Computed values

## CaSn4Se5 (space group R-3m), +1.2% shear strain between [0001] and [11-20]
AM05 results
remark: doubtful: the gap is so narrow that the bands may be crossed or inverted
calculated band gap: 0.05 eV

## CuCdHgGaS4 (space group I-4), on the lattice of CuCdHgGaSe4
HSE06 hybrid DFT results
calculated band gap: 1.04 eV

## NbMoSe4 (space group R3m), at 4 GPa
DFT-LDA results
calculated band gap: 0.00 eV

## Ca3MgC4N8 (space group R-3m)
DFT-LDA results
calculated band gap: 3.32 eV

## H2GaCl5 (space group P1)
HSE06+D3 results
calculated band gap: 5.98 eV

## CaCoF5 (space group C2/m), -3% biaxial strain in the (001) plane
TASK results
calculated band gap: 0.94 eV

## UOsGa5 (space group P4/mmm), +3% biaxial strain in the (100) plane
HSE12 results
calculated band gap: 0.00 eV

## CdS (space group P42/mnm)
DD-r2SCANH results
calculated band gap: 2.68 eV
experiment: CdS (wurtzite, P63mc): band gap = 2.45 eV (direct)

## C9H9ClO3 (space group P2_1)
HSE06+D3(BJ) results
calculated band gap: 4.33 eV

## Ba2Ir3O8 (space group C2/m), +1.2% biaxial strain in the (001) plane
r2SCAN meta-GGA results
calculated band gap: 0.00 eV

## TaSn2S6 (space group R-3), on the lattice of VSn2S6
HSE06+D3(BJ) results
calculated band gap: 0.00 eV

## NiSe5SF2 (space group P1)
evGW@r2SCAN results
remark: doubtful: the step to a band edge, which was taken from another method's bands, may not hold here
calculated band gap: 2.16 eV

## TaNb2Mo3 (space group I4/mmm)
HSE06 hybrid DFT results
calculated band gap: 0.00 eV

## ordered Cu2ZnSn0.5Ge0.5Se4 (space group C2), at 1 GPa
HSE06 hybrid DFT results
calculated band gap: 1.05 eV

## Cu3Ag2Sn (space group Amm2), +3.6% uniaxial strain along [100], other dimensions held
WC results
calculated band gap: 0.00 eV

## Fe6IrAl (space group R-3m)
HSE12 results
calculated band gap: 0.00 eV